Computed values

hexagonal K3Bi (P6_3/mmc, no. 194); r2SCAN and r2SCAN+rVV10; ω_LO,max 133 cm^-1
SrAg2S2 (P-3m1); r²SCAN; ω_LO,max 256 cm^-1
Sr2ErMoO6 (P2_1/c, no. 14); r2SCAN+U and HSE06; ω_LO,max 736 cm^-1
HoMoB4 (Pbam, no. 55); r²SCAN; ω_LO,max 845 cm^-1
Zn2GaO2N (Cmc2_1, no. 36); r²SCAN; ω_LO,max 739 cm^-1
GaAlN2 (P3m1, no. 156); r²SCAN; ω_LO,max 836 cm^-1
rutile SnO2; r²SCAN; ω_LO,max 743 cm^-1
ilmenite-type NaMnCl3; r2SCAN+U and HSE06; ω_LO,max 279 cm^-1
CoGaV3Se8 (R3m); r2SCAN and PBEsol+U; ω_LO,max 338 cm^-1
AgMnInTe3 (Cm, no. 8); r2SCAN+rVV10 and PBEsol+U; ω_LO,max 210 cm^-1
Zn2(TeO3)F2 (Pnma); r²SCAN; ω_LO,max 781 cm^-1
Ba2CuO2I (P2_1/m, no. 11); r2SCAN and r2SCAN+rVV10; ω_LO,max 668 cm^-1
Hg2SO4 (P2/c); r2SCAN and r2SCAN+rVV10; ω_LO,max 1226 cm^-1
BeZnGe2As4 (I-4, no. 82); r²SCAN; ω_LO,max 512 cm^-1
ZnBeTe2 (P-4m2, no. 115); r2SCAN and r2SCAN+rVV10; ω_LO,max 484 cm^-1
PbTeO3 (P41); r²SCAN; ω_LO,max 761 cm^-1
BaAl4As2O12 (I4/m, no. 87); r²SCAN; ω_LO,max 869 cm^-1
BaSr2GaO4F (I4/mcm, no. 140); r²SCAN; ω_LO,max 678 cm^-1
Sr6TeSe2S3 (C2/m, no. 12); r2SCAN and r2SCAN+rVV10; ω_LO,max 264 cm^-1
Li3CrO4 (P2_12_12_1, no. 19); r2SCAN+U and HSE06; ω_LO,max 937 cm^-1
Rb5SiO4(OH) (C2/m, no. 12); r²SCAN; ω_LO,max 3784 cm^-1
clinopyroxene CaFeGe2O6; r2SCAN+U and HSE06; ω_LO,max 874 cm^-1
MgZnCoF6 (P-31c, no. 163); r2SCAN+U and HSE06; ω_LO,max 547 cm^-1
Se (C222_1, no. 20); r2SCAN and r2SCAN+rVV10; ω_LO,max 298 cm^-1
NaCdVO4 (Cmcm, no. 63); r²SCAN; ω_LO,max 960 cm^-1
Li2Ca2Si5O13 (P-1, no. 2); r²SCAN; ω_LO,max 1234 cm^-1
Li2ZrF6 (P-31m, no. 162); r²SCAN; ω_LO,max 634 cm^-1
schafarzikite-type NiSb2O4; r2SCAN+U and HSE06; ω_LO,max 720 cm^-1
MnB2O4 (C2/c, no. 15); r2SCAN+U and HSE06; ω_LO,max 1244 cm^-1
MgCdO2 (I-42d, no. 122); r²SCAN; ω_LO,max 624 cm^-1
CdZnTeSe (R3m); r2SCAN and r2SCAN+rVV10; ω_LO,max 230 cm^-1
BaSn4(PO4)6 (R-3, no. 148); r²SCAN; ω_LO,max 1264 cm^-1